Simulation summary

compound  system  method  remark  shortest distance from the molecule's Cl to the surface's Cu [Å]  d_min(Hf_molecule–S_inhibitor) [Å]  z(Hf, precursor) − z(top heavy atom, undisturbed layer) [Å]  net Bader charge on the adsorbed molecule [e]
bare Cu(111) surface  HfCl4 adsorbed on a full inhibitor layer of methanethiol (bound by MeSH → CH3S* + ½ H2; 6.1 per nm²), less one molecule per cell,, in-plane cell area 1.48 nm²  r2SCAN+rVV10  the inhibitors move aside, over an unknown barrier  2.44  2.68  0.5  -0.15